Calculated properties

crystal	symmetry	functional	lowest q = 0 optical phonon frequency ν_opt (minus sign if imaginary) [1/cm]
MoPtNi₂	I4/mmm, #139	PET-OMat-S (machine-learned potential)	142.2
Co₂NiCu₂	R3̄m, #166	PET-OMat-S (machine-learned potential)	76.53
HfSnPtSe₆	Cm, #8	rVV10	34.76
Hf₂CrRh	P4/mmm, #123	PBEsol	89.40
CdHgZn₃Te₅	R3m, #160	PET-OMat-S (machine-learned potential)	20.32
MnTe₂S₆	C2/m, #12	rVV10	52.05
Hf₄Ru₅Sn	P4/mmm, #123	MACE-MPA-0 (machine-learned potential)	49.08
In₂Al₂BAs₅	R3m, #160	PBEsol	33.10